Calculated properties

rev-vdW-DF2 gives the band of the bend of OH bonded to Si (mixed with the Si-O stretch of OH bonded to Si; the lower in wavenumber of 2 such; 2 modes per cell) at the reacting site after the step O-H* + (O)2Hf(C5H5)(NMe2)* → (O)3Hf(C5H5)* + HNMe2 (earlier: HfCp(NMe2)3 binds at O-H and loses NMe2 as HNMe2, then the grafted group loses NMe2 as HNMe2 to another O-H) on OH-terminated amorphous SiO$_2$ (4.1 OH nm⁻²) (computational cell 1.5 nm² in area) (remark: not checked against measurements; one small patch, and a learned potential made the glass; the product may have lower forms) an infrared intensity I$_⊥$ (per cell, field perpendicular to the surface plane) of 51 km/mol.